First-principles data

At the DD-RSH-CAM level, a substitutional Ga impurity at the Zr site (Ga_Zr) in tetragonal ZrO2 (remark: this method missed its lab check) shows a highest stable charge state of 1 e and a lower limit of the stable charge states of -3 e.
At the r2SCAN with HSE06 band edges level, B on Si's site in 3C-SiC [F-43m] (remark: this method missed its lab check) shows a highest stable charge state of 0.00 e and a lower limit of the stable charge states of -1 e.
At the r2SCAN with HSE06 band edges level, a substitutional Ta impurity at the Hf site (Ta_Hf) in m-HfO2 (remark: this method missed its lab check) shows a highest stable charge state of 1 e and a lower limit of the stable charge states of -1 e.
According to DD-RSH-CAM, interstitial As (As_i) in molybdenite (MoS2) [P6_3/mmc] (remark: a lower state may be missing; a charge may not be stable; a further charge may be stable; this method missed its lab check) has a highest stable charge state of 3 e.